Calculated properties

BBaFO3Zn (No. 174) | r²SCAN | static dielectric constant: 10